Relaxed structures from a DFT study of Pt at the coincidence interface of Mo(110) with Ti-terminated TiN(111)

They can include metastable forms and reference structures, such as a clean host or a free molecule. Learned potentials proposed many of the starting structures, and made any amorphous part.

A periodic cell (Mo83N39PtTi52), relaxed in r2SCAN with the first 40 atoms held:
175
Lattice="7.2762 2.5725 0 -1.819 12.8626 0 1.4082 1.3979 23.1221" pbc="T T T"
N 3.259 3.461 18.85
N 6.189 3.461 18.849
N 0.016 13.747 18.849
N 1.681 6.017 18.855
N 4.643 6.024 18.851
N 7.595 6.029 18.851
N 3.031 8.578 18.867
N 5.992 8.583 18.862
N 7.358 11.148 18.868
N 1.496 11.155 18.86
N 4.421 11.15 18.865
N 2.935 13.741 18.851
N 5.852 13.734 18.855
Ti 1.846 2.611 20.042
Ti 4.768 2.605 20.049
Ti 3.209 5.189 20.025
Ti 6.176 5.189 20.032
Ti 1.546 7.737 20.031
Ti 4.521 7.745 20.024
Ti 7.502 7.755 20.022
Ti 2.92 10.304 20.05
Ti 5.861 10.306 20.041
Ti -0.001 10.304 20.053
Ti 1.472 12.885 20.053
Ti 4.369 12.88 20.054
Ti 5.852 15.462 20.052
Mo 3.229 3.897 22.427
Mo 5.931 3.897 22.409
Mo 2.426 6.517 22.389
Mo 5.132 6.501 22.402
Mo 7.82 6.482 22.423
Mo 1.534 9.121 22.399
Mo 4.26 9.118 22.399
Mo 6.982 9.105 22.392
Mo 0.562 11.66 22.371
Mo 3.323 11.675 22.378
Mo 6.073 11.687 22.39
Mo -0.437 14.193 22.389
Mo 2.311 14.204 22.375
Mo 5.072 14.217 22.37
Mo 0.952 1.24 1.496
Mo 0.051 3.82 1.527
Mo 2.772 3.819 1.519
Mo 5.498 3.816 1.508
Mo 1.891 6.392 1.512
Mo 4.609 6.393 1.522
Mo 0.977 8.969 1.475
Mo 3.711 8.968 1.486
Mo 6.442 8.963 1.497
Mo 0.048 11.538 1.47
Mo 2.782 11.542 1.468
Mo 5.518 11.543 1.471
Mo 1.862 14.103 1.487
Mo 4.592 14.106 1.475
Mo 1.871 2.53 3.727
Mo 4.598 2.529 3.717
Mo 0.962 5.104 3.732
Mo 3.692 5.102 3.732
Mo 6.419 5.101 3.729
Mo 0.056 7.677 3.714
Mo 2.781 7.676 3.722
Mo 5.51 7.678 3.727
Mo -0.852 10.246 3.702
Mo 1.878 10.247 3.704
Mo 4.605 10.249 3.706
Mo 0.959 12.819 3.707
Mo 3.695 12.819 3.704
Mo 5.504 15.393 3.715
Mo 0.961 8.953 5.949
Mo 3.694 8.961 5.94
Mo 0.053 11.533 5.94
Mo 2.778 11.532 5.938
Mo 1.879 14.106 5.949
Mo 4.604 14.106 5.943
Mo 0.966 1.244 5.958
Mo 0.047 3.814 5.96
Mo 2.783 3.815 5.964
Mo 5.505 3.823 5.972
Mo 1.866 6.386 5.958
Mo 4.595 6.391 5.97
Mo 6.415 8.961 5.954
Mo 5.519 11.526 5.95
Mo -0.851 10.247 8.149
Mo 1.871 10.245 8.143
Mo 4.579 10.241 8.147
Mo 1.881 2.527 8.191
Mo 4.616 2.528 8.184
Mo 0.935 5.07 8.155
Mo 3.66 5.107 8.211
Mo 6.422 5.095 8.202
Mo 0.057 7.643 8.209
Mo 2.76 7.678 8.179
Mo 5.491 7.672 8.195
Mo 0.974 12.827 8.167
Mo 3.706 12.824 8.157
Mo 5.524 15.398 8.178
Mo 1.022 1.273 10.406
Mo 2.811 3.766 10.389
Mo 5.554 3.84 10.409
Mo 4.588 6.338 10.385
Mo 7.345 6.419 10.411
Mo 3.559 8.873 10.402
Mo 6.261 8.926 10.386
Mo 0.847 9.008 10.396
Mo 5.46 11.524 10.385
Mo 0.1 11.58 10.365
Mo 2.79 11.56 10.351
Mo 1.959 14.128 10.397
Mo 4.681 14.143 10.378
Pt 1.794 6.333 10.514
Ti 1.817 2.603 12.719
Ti 4.707 2.594 12.725
Ti 3.274 5.179 12.701
Ti 6.189 5.18 12.724
Ti 1.705 7.751 12.743
Ti 4.69 7.757 12.749
Ti 1.424 12.871 12.736
Ti 4.36 12.869 12.743
Ti 5.788 15.453 12.729
Ti 0.333 5.189 12.758
Ti 0.046 10.292 12.756
Ti 3.029 10.297 12.754
Ti 6.005 10.317 12.77
N 3.26 1.738 13.928
N 1.778 4.33 13.911
N 4.7 4.326 13.913
N 7.618 4.32 13.923
N 0.23 6.911 13.907
N 3.185 6.911 13.893
N 6.126 6.903 13.915
N 1.579 9.464 13.926
N 4.543 9.47 13.921
N 0.011 12.022 13.932
N 2.946 12.021 13.929
N 5.896 12.032 13.935
N 4.36 14.597 13.929
Ti 3.224 3.469 15.119
Ti 6.15 3.46 15.123
Ti 1.707 6.05 15.123
Ti 4.641 6.046 15.122
Ti 7.575 6.042 15.128
Ti 0.143 8.602 15.141
Ti 3.09 8.613 15.135
Ti 6.044 8.619 15.138
Ti 1.516 11.173 15.132
Ti 4.464 11.174 15.138
Ti -0.017 13.747 15.124
Ti 2.913 13.743 15.124
Ti 5.849 13.742 15.128
N 1.795 2.599 16.383
N 4.72 2.599 16.385
N 3.199 5.172 16.377
N 6.138 5.172 16.38
N 1.633 7.74 16.391
N 4.582 7.741 16.387
N 7.534 7.743 16.383
N 0.068 10.313 16.399
N 3.01 10.313 16.397
N 5.956 10.315 16.399
N 1.478 12.885 16.394
N 4.408 12.886 16.397
N 5.827 15.461 16.39
Ti 1.748 4.311 17.646
Ti 4.693 4.315 17.648
Ti 3.121 6.873 17.64
Ti 6.074 6.879 17.643
Ti 1.563 9.438 17.648
Ti 4.503 9.438 17.645
Ti 7.449 9.441 17.644
Ti 7.632 4.315 17.653
Ti 0.048 12.022 17.652
Ti 2.975 12.016 17.651
Ti 5.905 12.014 17.65
Ti 1.47 14.603 17.654
Ti 4.398 14.6 17.654

A periodic cell (Mo83N39PtTi52), relaxed in r2SCAN with the first 40 atoms held:
175
Lattice="7.2762 2.5725 0 -1.819 12.8626 0 1.4082 1.3979 23.1221" pbc="T T T"
N 3.259 3.461 18.85
N 6.189 3.461 18.849
N 0.016 13.747 18.849
N 1.681 6.017 18.855
N 4.643 6.024 18.851
N 7.595 6.029 18.851
N 3.031 8.578 18.867
N 5.992 8.583 18.862
N 7.358 11.148 18.868
N 1.496 11.155 18.86
N 4.421 11.15 18.865
N 2.935 13.741 18.851
N 5.852 13.734 18.855
Ti 1.846 2.611 20.042
Ti 4.768 2.605 20.049
Ti 3.209 5.189 20.025
Ti 6.176 5.189 20.032
Ti 1.546 7.737 20.031
Ti 4.521 7.745 20.024
Ti 7.502 7.755 20.022
Ti 2.92 10.304 20.05
Ti 5.861 10.306 20.041
Ti -0.001 10.304 20.053
Ti 1.472 12.885 20.053
Ti 4.369 12.88 20.054
Ti 5.852 15.462 20.052
Mo 3.229 3.897 22.427
Mo 5.931 3.897 22.409
Mo 2.426 6.517 22.389
Mo 5.132 6.501 22.402
Mo 7.82 6.482 22.423
Mo 1.534 9.121 22.399
Mo 4.26 9.118 22.399
Mo 6.982 9.105 22.392
Mo 0.562 11.66 22.371
Mo 3.323 11.675 22.378
Mo 6.073 11.687 22.39
Mo -0.437 14.193 22.389
Mo 2.311 14.204 22.375
Mo 5.072 14.217 22.37
Mo 0.948 1.239 1.498
Mo 0.049 3.82 1.526
Mo 2.77 3.818 1.52
Mo 5.495 3.814 1.506
Mo 1.886 6.392 1.51
Mo 4.607 6.392 1.524
Mo 0.975 8.97 1.477
Mo 3.708 8.966 1.485
Mo 6.439 8.966 1.497
Mo 0.045 11.538 1.469
Mo 2.78 11.541 1.468
Mo 5.516 11.543 1.47
Mo 1.859 14.102 1.485
Mo 4.589 14.105 1.476
Mo 1.867 2.528 3.723
Mo 4.591 2.529 3.721
Mo 0.956 5.104 3.729
Mo 3.685 5.101 3.729
Mo 6.415 5.102 3.73
Mo 0.049 7.676 3.716
Mo 2.777 7.678 3.721
Mo 5.502 7.678 3.727
Mo -0.857 10.246 3.701
Mo 1.871 10.248 3.703
Mo 4.6 10.249 3.709
Mo 0.957 12.819 3.709
Mo 3.687 12.818 3.704
Mo 5.5 15.391 3.713
Mo 0.956 8.961 5.935
Mo 0.043 11.531 5.941
Mo 5.499 11.526 5.949
Mo 1.868 14.105 5.948
Mo 4.597 14.104 5.946
Mo 0.96 1.243 5.955
Mo 0.044 3.815 5.963
Mo 2.766 3.823 5.973
Mo 5.502 3.816 5.962
Mo 1.858 6.391 5.965
Mo 4.585 6.386 5.955
Mo 3.679 8.961 5.95
Mo 6.406 8.958 5.953
Mo 2.782 11.527 5.951
Mo 1.851 10.243 8.141
Mo 1.873 2.524 8.188
Mo 4.602 2.53 8.186
Mo 0.914 5.107 8.205
Mo 3.675 5.094 8.2
Mo 6.411 5.095 8.192
Mo 5.469 7.644 8.152
Mo 0.022 7.676 8.171
Mo 2.749 7.674 8.183
Mo -0.858 10.248 8.151
Mo 4.601 10.217 8.195
Mo 0.966 12.827 8.168
Mo 3.688 12.824 8.158
Mo 5.511 15.398 8.178
Mo 1.016 1.255 10.407
Mo 2.776 3.826 10.406
Mo 5.524 3.832 10.409
Mo 1.837 6.335 10.384
Mo 7.312 6.322 10.379
Mo 4.581 6.404 10.4
Mo 0.835 8.89 10.405
Mo 3.51 8.931 10.384
Mo 2.766 11.542 10.365
Mo 0.095 11.572 10.354
Mo 5.422 11.605 10.378
Mo 1.937 14.139 10.395
Mo 4.656 14.151 10.383
Pt 6.307 8.914 10.505
Ti 1.81 2.598 12.725
Ti 4.706 2.595 12.727
Ti 0.346 5.176 12.702
Ti 3.279 5.182 12.727
Ti 6.191 5.178 12.72
Ti 6.021 10.314 12.746
Ti 1.426 12.871 12.733
Ti 5.787 15.448 12.732
Ti 1.736 7.757 12.768
Ti 4.666 7.758 12.762
Ti 0.053 10.294 12.752
Ti 3.037 10.303 12.762
Ti 4.365 12.867 12.75
N 3.259 1.737 13.928
N 1.779 4.331 13.907
N 4.701 4.324 13.92
N 7.619 4.316 13.925
N 0.241 6.908 13.894
N 3.19 6.903 13.916
N 6.128 6.906 13.906
N 1.583 9.466 13.926
N 4.553 9.478 13.913
N 0.013 12.02 13.93
N 2.952 12.025 13.934
N 5.902 12.029 13.931
N 4.361 14.594 13.933
Ti 3.225 3.464 15.126
Ti 6.152 3.46 15.125
Ti 1.706 6.045 15.123
Ti 4.646 6.046 15.129
Ti 7.575 6.044 15.121
Ti 0.144 8.606 15.138
Ti 3.103 8.616 15.14
Ti 6.046 8.62 15.124
Ti 1.521 11.169 15.133
Ti 4.472 11.171 15.137
Ti -0.016 13.744 15.124
Ti 2.914 13.742 15.126
Ti 5.852 13.742 15.129
N 1.793 2.6 16.382
N 4.721 2.599 16.387
N 3.202 5.171 16.38
N 6.141 5.171 16.381
N 1.635 7.741 16.391
N 4.588 7.742 16.386
N 7.533 7.743 16.378
N 0.07 10.312 16.398
N 3.012 10.314 16.4
N 5.961 10.312 16.394
N 1.479 12.886 16.395
N 4.41 12.884 16.397
N 5.829 15.459 16.391
Ti 1.748 4.312 17.645
Ti 3.122 6.873 17.642
Ti 6.075 6.879 17.642
Ti 1.564 9.438 17.648
Ti 4.505 9.437 17.645
Ti 7.449 9.44 17.643
Ti 4.695 4.314 17.651
Ti 7.633 4.315 17.653
Ti 0.049 12.021 17.653
Ti 2.976 12.017 17.651
Ti 5.906 12.013 17.65
Ti 1.47 14.604 17.654
Ti 4.398 14.599 17.653

A periodic cell (Mo83N39PtTi52), relaxed in r2SCAN with the first 40 atoms held:
175
Lattice="7.2762 2.5725 0 -1.819 12.8626 0 1.4082 1.3979 23.1221" pbc="T T T"
N 3.259 3.461 18.85
N 6.189 3.461 18.849
N 0.016 13.747 18.849
N 1.681 6.017 18.855
N 4.643 6.024 18.851
N 7.595 6.029 18.851
N 3.031 8.578 18.867
N 5.992 8.583 18.862
N 7.358 11.148 18.868
N 1.496 11.155 18.86
N 4.421 11.15 18.865
N 2.935 13.741 18.851
N 5.852 13.734 18.855
Ti 1.846 2.611 20.042
Ti 4.768 2.605 20.049
Ti 3.209 5.189 20.025
Ti 6.176 5.189 20.032
Ti 1.546 7.737 20.031
Ti 4.521 7.745 20.024
Ti 7.502 7.755 20.022
Ti 2.92 10.304 20.05
Ti 5.861 10.306 20.041
Ti -0.001 10.304 20.053
Ti 1.472 12.885 20.053
Ti 4.369 12.88 20.054
Ti 5.852 15.462 20.052
Mo 3.229 3.897 22.427
Mo 5.931 3.897 22.409
Mo 2.426 6.517 22.389
Mo 5.132 6.501 22.402
Mo 7.82 6.482 22.423
Mo 1.534 9.121 22.399
Mo 4.26 9.118 22.399
Mo 6.982 9.105 22.392
Mo 0.562 11.66 22.371
Mo 3.323 11.675 22.378
Mo 6.073 11.687 22.39
Mo -0.437 14.193 22.389
Mo 2.311 14.204 22.375
Mo 5.072 14.217 22.37
Mo 0.95 1.24 1.495
Mo 0.052 3.82 1.526
Mo 2.772 3.818 1.519
Mo 5.496 3.815 1.508
Mo 1.889 6.393 1.511
Mo 4.608 6.394 1.522
Mo 0.976 8.97 1.476
Mo 3.71 8.97 1.484
Mo 6.438 8.967 1.495
Mo 0.047 11.539 1.47
Mo 2.781 11.542 1.467
Mo 5.517 11.545 1.471
Mo 1.86 14.103 1.486
Mo 4.59 14.107 1.476
Mo 1.869 2.53 3.727
Mo 4.595 2.53 3.719
Mo 0.957 5.105 3.727
Mo 3.689 5.105 3.73
Mo 6.419 5.103 3.727
Mo 0.053 7.679 3.713
Mo 2.777 7.68 3.721
Mo 5.505 7.679 3.725
Mo -0.856 10.249 3.702
Mo 4.601 10.25 3.711
Mo 1.874 10.251 3.705
Mo 0.957 12.82 3.708
Mo 3.69 12.821 3.702
Mo 5.505 15.393 3.715
Mo 1.862 6.388 5.948
Mo 0.955 8.963 5.947
Mo 3.682 8.96 5.947
Mo 2.775 11.53 5.949
Mo 5.506 11.539 5.931
Mo 4.598 14.107 5.946
Mo 0.961 1.245 5.954
Mo 0.039 3.825 5.971
Mo 2.775 3.818 5.963
Mo 5.507 3.819 5.96
Mo 4.594 6.392 5.962
Mo 6.411 8.966 5.959
Mo 0.058 11.531 5.953
Mo 1.874 14.106 5.952
Mo -0.861 10.252 8.147
Mo 1.874 2.528 8.191
Mo 4.604 2.534 8.188
Mo 0.946 5.099 8.192
Mo 3.678 5.096 8.19
Mo 6.42 5.096 8.189
Mo 0.029 7.678 8.165
Mo 2.748 7.656 8.151
Mo 5.462 7.684 8.197
Mo 1.888 10.227 8.184
Mo 4.586 10.25 8.158
Mo 0.962 12.831 8.167
Mo 3.699 12.829 8.164
Mo 5.516 15.402 8.179
Mo 2.765 11.632 10.349
Mo 1.01 1.268 10.407
Mo 2.762 3.818 10.407
Mo 5.534 3.816 10.411
Mo 4.564 6.307 10.368
Mo 1.844 6.395 10.391
Mo 7.294 6.385 10.399
Mo 0.796 8.947 10.382
Mo 6.403 8.918 10.384
Mo 5.431 11.497 10.39
Mo 0.093 11.558 10.363
Mo 1.93 14.146 10.401
Mo 4.675 14.148 10.376
Pt 3.587 8.938 10.502
Ti 1.809 2.599 12.727
Ti 4.706 2.592 12.732
Ti 0.35 5.182 12.734
Ti 3.278 5.179 12.725
Ti 6.185 5.174 12.726
Ti 4.671 7.743 12.709
Ti 3.032 10.308 12.743
Ti 1.425 12.874 12.739
Ti 4.364 12.869 12.744
Ti 5.788 15.447 12.728
Ti 1.697 7.747 12.768
Ti 0.057 10.295 12.757
Ti 6.032 10.322 12.776
N 3.258 1.735 13.932
N 1.778 4.329 13.918
N 4.7 4.321 13.921
N 7.616 4.316 13.926
N 0.236 6.9 13.92
N 3.189 6.907 13.902
N 6.123 6.908 13.902
N 1.588 9.471 13.922
N 4.554 9.474 13.897
N 0.013 12.022 13.933
N 2.952 12.022 13.932
N 5.9 12.031 13.932
N 4.361 14.594 13.932
Ti 3.225 3.463 15.127
Ti 6.151 3.457 15.125
Ti 1.71 6.047 15.131
Ti 4.642 6.044 15.126
Ti 7.573 6.041 15.128
Ti 0.153 8.61 15.143
Ti 3.099 8.616 15.125
Ti 6.039 8.615 15.124
Ti 1.522 11.169 15.133
Ti 4.468 11.171 15.134
Ti -0.018 13.745 15.126
Ti 2.914 13.741 15.126
Ti 5.852 13.739 15.129
N 1.793 2.599 16.384
N 4.721 2.597 16.388
N 3.202 5.17 16.381
N 6.137 5.172 16.38
N 1.636 7.742 16.39
N 4.584 7.743 16.381
N 7.534 7.743 16.381
N 0.069 10.313 16.401
N 3.013 10.311 16.395
N 5.96 10.312 16.394
N 1.479 12.884 16.394
N 4.41 12.884 16.397
N 5.828 15.459 16.391
Ti 1.75 4.311 17.647
Ti 3.123 6.875 17.64
Ti 6.074 6.881 17.641
Ti 1.565 9.437 17.648
Ti 4.503 9.437 17.646
Ti 7.448 9.439 17.643
Ti 4.695 4.314 17.651
Ti 7.632 4.316 17.654
Ti 0.049 12.021 17.653
Ti 2.976 12.016 17.651
Ti 5.905 12.013 17.65
Ti 1.47 14.603 17.655
Ti 4.399 14.598 17.654

A periodic cell (Mo83N39PtTi52), relaxed in r2SCAN with the first 40 atoms held:
175
Lattice="7.2762 2.5725 0 -1.819 12.8626 0 1.4082 1.3979 23.1221" pbc="T T T"
N 3.259 3.461 18.85
N 6.189 3.461 18.849
N 0.016 13.747 18.849
N 1.681 6.017 18.855
N 4.643 6.024 18.851
N 7.595 6.029 18.851
N 3.031 8.578 18.867
N 5.992 8.583 18.862
N 7.358 11.148 18.868
N 1.496 11.155 18.86
N 4.421 11.15 18.865
N 2.935 13.741 18.851
N 5.852 13.734 18.855
Ti 1.846 2.611 20.042
Ti 4.768 2.605 20.049
Ti 3.209 5.189 20.025
Ti 6.176 5.189 20.032
Ti 1.546 7.737 20.031
Ti 4.521 7.745 20.024
Ti 7.502 7.755 20.022
Ti 2.92 10.304 20.05
Ti 5.861 10.306 20.041
Ti -0.001 10.304 20.053
Ti 1.472 12.885 20.053
Ti 4.369 12.88 20.054
Ti 5.852 15.462 20.052
Mo 3.229 3.897 22.427
Mo 5.931 3.897 22.409
Mo 2.426 6.517 22.389
Mo 5.132 6.501 22.402
Mo 7.82 6.482 22.423
Mo 1.534 9.121 22.399
Mo 4.26 9.118 22.399
Mo 6.982 9.105 22.392
Mo 0.562 11.66 22.371
Mo 3.323 11.675 22.378
Mo 6.073 11.687 22.39
Mo -0.437 14.193 22.389
Mo 2.311 14.204 22.375
Mo 5.072 14.217 22.37
Mo 0.957 1.241 1.497
Mo 0.055 3.821 1.525
Mo 2.776 3.819 1.52
Mo 5.502 3.817 1.507
Mo 1.896 6.389 1.512
Mo 4.616 6.393 1.524
Mo 0.982 8.97 1.476
Mo 3.716 8.967 1.483
Mo 6.447 8.966 1.498
Mo 0.053 11.539 1.468
Mo 2.787 11.542 1.469
Mo 5.522 11.545 1.47
Mo 1.868 14.104 1.485
Mo 4.597 14.108 1.477
Mo 1.879 2.529 3.725
Mo 4.605 2.531 3.721
Mo 0.973 5.106 3.732
Mo 3.702 5.103 3.734
Mo 6.43 5.102 3.731
Mo 0.065 7.678 3.711
Mo 2.791 7.678 3.719
Mo 5.518 7.676 3.727
Mo -0.842 10.247 3.702
Mo 1.886 10.248 3.703
Mo 4.615 10.249 3.707
Mo 0.966 12.822 3.708
Mo 3.7 12.82 3.702
Mo 5.514 15.392 3.711
Mo 6.435 8.963 5.945
Mo 0.067 11.535 5.938
Mo 2.793 11.535 5.936
Mo 5.52 11.532 5.938
Mo 4.62 14.109 5.943
Mo 0.974 1.252 5.967
Mo 0.062 3.819 5.973
Mo 2.79 3.815 5.962
Mo 5.528 3.817 5.964
Mo 1.878 6.39 5.958
Mo 4.607 6.388 5.961
Mo 0.986 8.952 5.952
Mo 3.703 8.954 5.951
Mo 1.891 14.109 5.952
Mo 1.889 10.245 8.142
Mo 4.605 10.245 8.143
Mo -0.826 10.25 8.145
Mo 1.899 2.526 8.2
Mo 4.632 2.533 8.187
Mo 0.966 5.099 8.202
Mo 3.686 5.072 8.158
Mo 6.414 5.109 8.214
Mo 2.801 7.644 8.22
Mo 0.042 7.669 8.159
Mo 5.509 7.683 8.18
Mo 0.994 12.829 8.168
Mo 3.72 12.826 8.158
Mo 5.545 15.395 8.178
Mo 1.059 1.281 10.409
Mo 5.595 3.78 10.398
Mo 2.847 3.862 10.418
Mo 7.359 6.349 10.388
Mo 1.751 6.356 10.391
Mo 0.903 8.938 10.399
Mo 6.302 8.866 10.394
Mo 3.583 8.987 10.4
Mo 5.496 11.543 10.368
Mo 0.14 11.572 10.361
Mo 2.817 11.576 10.36
Mo 1.974 14.146 10.397
Mo 4.715 14.136 10.383
Pt 4.574 6.332 10.518
Ti 1.815 2.604 12.722
Ti 4.716 2.6 12.719
Ti 0.349 5.185 12.732
Ti 6.188 5.18 12.704
Ti 4.652 7.757 12.74
Ti 1.424 12.878 12.734
Ti 4.355 12.866 12.745
Ti 5.788 15.453 12.725
Ti 3.259 5.19 12.754
Ti 1.683 7.758 12.774
Ti 0.033 10.298 12.753
Ti 3.014 10.297 12.757
Ti 6.001 10.304 12.751
N 3.258 1.743 13.925
N 1.776 4.33 13.915
N 4.697 4.327 13.916
N 7.617 4.322 13.919
N 0.219 6.901 13.918
N 3.172 6.915 13.902
N 6.117 6.912 13.895
N 1.569 9.468 13.934
N 4.535 9.47 13.92
N 0.008 12.024 13.93
N 2.943 12.025 13.932
N 5.887 12.026 13.928
N 4.36 14.598 13.93
Ti 3.224 3.465 15.127
Ti 6.147 3.466 15.118
Ti 1.704 6.048 15.135
Ti 4.638 6.05 15.122
Ti 7.57 6.046 15.121
Ti 0.131 8.607 15.142
Ti 3.086 8.606 15.14
Ti 6.033 8.618 15.133
Ti 1.512 11.171 15.131
Ti 4.458 11.176 15.136
Ti -0.021 13.746 15.122
Ti 2.91 13.745 15.124
Ti 5.845 13.744 15.127
N 1.791 2.601 16.381
N 4.721 2.599 16.386
N 3.199 5.172 16.382
N 6.135 5.173 16.377
N 1.626 7.743 16.396
N 4.58 7.741 16.387
N 7.527 7.742 16.385
N 0.064 10.314 16.399
N 3.006 10.315 16.399
N 5.952 10.313 16.395
N 1.475 12.887 16.393
N 4.406 12.885 16.396
N 5.826 15.461 16.388
Ti 1.746 4.311 17.647
Ti 4.692 4.314 17.649
Ti 3.122 6.874 17.644
Ti 6.072 6.878 17.642
Ti 1.562 9.439 17.649
Ti 4.501 9.438 17.645
Ti 7.447 9.44 17.642
Ti 7.631 4.315 17.651
Ti 0.047 12.022 17.653
Ti 2.973 12.018 17.652
Ti 5.903 12.013 17.651
Ti 1.469 14.604 17.654
Ti 4.397 14.599 17.652

A periodic cell (Mo83N39PtTi52), relaxed in r2SCAN with the first 40 atoms held:
175
Lattice="7.2762 2.5725 0 -1.819 12.8626 0 1.4082 1.3979 23.1221" pbc="T T T"
N 3.259 3.461 18.85
N 6.189 3.461 18.849
N 0.016 13.747 18.849
N 1.681 6.017 18.855
N 4.643 6.024 18.851
N 7.595 6.029 18.851
N 3.031 8.578 18.867
N 5.992 8.583 18.862
N 7.358 11.148 18.868
N 1.496 11.155 18.86
N 4.421 11.15 18.865
N 2.935 13.741 18.851
N 5.852 13.734 18.855
Ti 1.846 2.611 20.042
Ti 4.768 2.605 20.049
Ti 3.209 5.189 20.025
Ti 6.176 5.189 20.032
Ti 1.546 7.737 20.031
Ti 4.521 7.745 20.024
Ti 7.502 7.755 20.022
Ti 2.92 10.304 20.05
Ti 5.861 10.306 20.041
Ti -0.001 10.304 20.053
Ti 1.472 12.885 20.053
Ti 4.369 12.88 20.054
Ti 5.852 15.462 20.052
Mo 3.229 3.897 22.427
Mo 5.931 3.897 22.409
Mo 2.426 6.517 22.389
Mo 5.132 6.501 22.402
Mo 7.82 6.482 22.423
Mo 1.534 9.121 22.399
Mo 4.26 9.118 22.399
Mo 6.982 9.105 22.392
Mo 0.562 11.66 22.371
Mo 3.323 11.675 22.378
Mo 6.073 11.687 22.39
Mo -0.437 14.193 22.389
Mo 2.311 14.204 22.375
Mo 5.072 14.217 22.37
Mo 0.954 1.243 1.497
Mo 0.057 3.824 1.526
Mo 2.775 3.821 1.52
Mo 5.501 3.819 1.506
Mo 1.893 6.397 1.51
Mo 4.615 6.396 1.523
Mo 0.98 8.975 1.476
Mo 3.712 8.973 1.484
Mo 6.445 8.97 1.496
Mo 0.052 11.542 1.469
Mo 2.786 11.547 1.468
Mo 5.521 11.547 1.471
Mo 1.865 14.107 1.486
Mo 4.595 14.11 1.476
Mo 1.879 2.535 3.725
Mo 4.605 2.536 3.721
Mo 0.966 5.112 3.726
Mo 3.698 5.111 3.729
Mo 6.426 5.108 3.73
Mo 0.06 7.686 3.715
Mo 2.786 7.685 3.719
Mo 5.512 7.685 3.722
Mo -0.848 10.256 3.703
Mo 1.881 10.255 3.706
Mo 4.61 10.257 3.707
Mo 0.966 12.827 3.707
Mo 3.697 12.827 3.704
Mo 5.511 15.398 3.713
Mo 0.967 8.971 5.942
Mo 6.424 8.968 5.941
Mo 2.79 11.548 5.931
Mo 5.517 11.544 5.947
Mo 0.973 1.252 5.957
Mo 0.058 3.827 5.96
Mo 2.787 3.828 5.961
Mo 5.517 3.826 5.958
Mo 1.879 6.402 5.961
Mo 4.598 6.404 5.968
Mo 3.697 8.973 5.951
Mo 0.061 11.541 5.95
Mo 1.884 14.115 5.952
Mo 4.62 14.111 5.957
Mo 1.891 10.267 8.145
Mo 1.885 2.538 8.194
Mo 4.618 2.543 8.188
Mo 0.957 5.107 8.186
Mo 3.699 5.104 8.187
Mo 6.429 5.105 8.192
Mo 0.047 7.679 8.155
Mo 2.751 7.699 8.191
Mo 5.508 7.684 8.176
Mo -0.814 10.248 8.18
Mo 4.603 10.258 8.153
Mo 0.984 12.842 8.174
Mo 3.709 12.837 8.162
Mo 5.523 15.411 8.176
Mo 0.107 11.645 10.342
Mo 1.012 1.279 10.41
Mo 2.784 3.808 10.408
Mo 5.537 3.83 10.41
Mo 1.846 6.303 10.368
Mo 4.564 6.38 10.387
Mo 7.293 6.378 10.399
Mo 3.733 8.948 10.387
Mo 6.408 8.979 10.393
Mo 2.781 11.539 10.368
Mo 5.42 11.549 10.366
Mo 1.958 14.146 10.398
Mo 4.684 14.136 10.383
Pt 0.927 8.989 10.499
Ti 1.81 2.598 12.731
Ti 4.706 2.591 12.727
Ti 0.345 5.178 12.736
Ti 3.273 5.177 12.73
Ti 6.185 5.176 12.726
Ti 1.696 7.733 12.725
Ti 4.669 7.75 12.745
Ti 0.028 10.305 12.727
Ti 1.421 12.874 12.731
Ti 5.784 15.452 12.73
Ti 3.025 10.305 12.769
Ti 5.981 10.299 12.777
Ti 4.363 12.87 12.751
N 3.257 1.735 13.931
N 1.776 4.327 13.917
N 4.697 4.323 13.921
N 7.615 4.314 13.928
N 0.229 6.904 13.904
N 3.174 6.907 13.904
N 6.121 6.903 13.916
N 1.574 9.463 13.904
N 4.536 9.466 13.929
N 0.01 12.018 13.928
N 2.946 12.023 13.932
N 5.896 12.032 13.928
N 4.358 14.594 13.933
Ti 3.224 3.462 15.128
Ti 6.148 3.459 15.126
Ti 1.7 6.042 15.132
Ti 4.638 6.044 15.129
Ti 7.572 6.039 15.128
Ti 0.142 8.607 15.127
Ti 3.087 8.61 15.129
Ti 6.039 8.615 15.136
Ti 1.513 11.165 15.124
Ti 4.469 11.175 15.14
Ti -0.019 13.742 15.124
Ti 2.91 13.738 15.126
Ti 5.85 13.738 15.127
N 1.792 2.597 16.384
N 4.72 2.597 16.388
N 3.198 5.17 16.38
N 6.135 5.171 16.381
N 1.629 7.741 16.386
N 4.581 7.741 16.386
N 7.53 7.741 16.384
N 0.067 10.31 16.395
N 3.007 10.311 16.395
N 5.957 10.313 16.395
N 1.477 12.883 16.393
N 4.407 12.884 16.398
N 5.826 15.457 16.39
Ti 1.748 4.311 17.647
Ti 3.121 6.875 17.64
Ti 6.075 6.879 17.643
Ti 1.562 9.437 17.648
Ti 4.501 9.436 17.646
Ti 7.448 9.441 17.644
Ti 4.693 4.314 17.651
Ti 7.632 4.314 17.654
Ti 0.049 12.02 17.652
Ti 2.973 12.015 17.651
Ti 5.904 12.012 17.65
Ti 1.469 14.603 17.655
Ti 4.398 14.598 17.654
